Calculated properties

## single B atom on free-standing monolayer 1H-MoS2 with O substituting one S in the top layer, at the saddle point for passage through the sheet
r²SCAN+rVV10 results
remark: bonds of the sheet break open
largest displacement of an atom of the sheet: 0.74 Å
deformation energy of the sheet: 5.09 eV
net spin moment: 1 μB